Computed values

The point defect Ag_Au in L12 AuCu₃ (1 in 8) was studied in HSE06, where its substitution energy equals 0.52 eV.

The point defect Ta_Nb (12-fold site) in Nb₅Te₄ in I4/m, #87 (1 in 15) was studied in optB88-vdW (remark: doubtful: it includes the strain energy of another functional's geometry), where its substitution energy equals 0.18 eV.